DFT results

At the r²SCAN level, NNi$_2$Ta$_3$W in I4$_1$/amd, No. 141 shows a modulus of rigidity (G) of 135 GPa and a Young's modulus of 349 GPa.

According to r2SCAN+rVV10, MoS$_{35}$TaW$_{17}$ in Cm, No. 8 has a modulus of rigidity (G) of 43 GPa and a Young's modulus of 105 GPa.

At the r²SCAN level, HfW7 in C2/m shows a modulus of rigidity (G) of 126 GPa and a Young's modulus of 329 GPa.

At the r2SCAN+rVV10 level, AgCa$_7$Cl$_4$Cu$_6$O$_{12}$ in Amm2, No. 38 shows a modulus of rigidity (G) of 52 GPa and a Young's modulus of 130 GPa.

According to r²SCAN, ZnSiAs$_2$ (zinc silicon diarsenide) in P$\bar{4}$2c, No. 112 has a modulus of rigidity (G) of 48 GPa and a Young's modulus of 120 GPa.

At the r²SCAN level, Ti8C7N in Fm-3m shows a modulus of rigidity (G) of 206 GPa and a Young's modulus of 492 GPa.

At the r²SCAN level, AlLa$_3$NiO$_7$ in P6$_3$, No. 173 shows a modulus of rigidity (G) of 55 GPa and a Young's modulus of 143 GPa.

At the r²SCAN level, Ca$_3$InTe$_4$Tl in P$\bar{3}$m1, No. 164 shows a modulus of rigidity (G) of 20 GPa and a Young's modulus of 48 GPa.

According to r²SCAN, CaNi$_4$Sn in F$\bar{4}$3m, No. 216 has a modulus of rigidity (G) of 43 GPa and a Young's modulus of 117 GPa.

According to r²SCAN, Cs2NdTbTe4 in Pmma has a modulus of rigidity (G) of 16 GPa and a Young's modulus of 41 GPa.

At the r²SCAN level, CuNiSnTi in F$\bar{4}$3m, No. 216 shows a modulus of rigidity (G) of 48 GPa and a Young's modulus of 130 GPa.

At the r²SCAN level, double perovskite SmBa2SbO6 shows a modulus of rigidity (G) of 77 GPa and a Young's modulus of 196 GPa.

According to r²SCAN, La$_6$O$_6$Se$_3$Te$_2$Zn$_2$ in Imm2, No. 44 has a modulus of rigidity (G) of 27 GPa and a Young's modulus of 71 GPa.

At the r²SCAN level, Zr2MoCN in P4/nmm shows a modulus of rigidity (G) of 155 GPa and a Young's modulus of 384 GPa.

At the r²SCAN level, CeLaN$_2$ in R$\bar{3}$m, No. 166 shows a modulus of rigidity (G) of 74 GPa and a Young's modulus of 185 GPa.

At the r²SCAN level, Bi$_5$Lu$_3$O$_{12}$ in I$\bar{4}$3m, No. 217 shows a modulus of rigidity (G) of 42 GPa and a Young's modulus of 106 GPa.

According to r²SCAN, K$_2$TeO$_4$ (dipotassium tellurate) in Pbcn, No. 60 has a modulus of rigidity (G) of 19 GPa and a Young's modulus of 51 GPa.

At the r²SCAN level, TaMn6Si6 in P6/mmm shows a modulus of rigidity (G) of 139 GPa and a Young's modulus of 332 GPa.

At the r²SCAN level, Ba2Sc3Sn2O2 in I4/mmm shows a modulus of rigidity (G) of 25 GPa and a Young's modulus of 66 GPa.

At the r2SCAN+rVV10 level, AsSe2 in C2 shows a modulus of rigidity (G) of 9 GPa and a Young's modulus of 24 GPa.

At the r²SCAN level, CaCeHfN$_5$P in Fmmm, No. 69 shows a modulus of rigidity (G) of 113 GPa and a Young's modulus of 281 GPa.

At the r2SCAN+rVV10 level, B$_3$FN$_2$O in Pnma, No. 62 shows a modulus of rigidity (G) of 36 GPa and a Young's modulus of 91 GPa.

According to r²SCAN, AlF$_4$H$_2$NaYb in P321, No. 150 has a modulus of rigidity (G) of 23 GPa and a Young's modulus of 61 GPa.

According to r2SCAN+rVV10, Sr2LaAl3Sn2O12 in I41/acd has a modulus of rigidity (G) of 78 GPa and a Young's modulus of 200 GPa.